Formula; Space group; Theory; Directional harmonic mean hole mass ⟨1/m_h*⟩⁻¹ [m_e]
Al₃Ga₂InP₆; No. 8; GGA-PBEsol; 0.276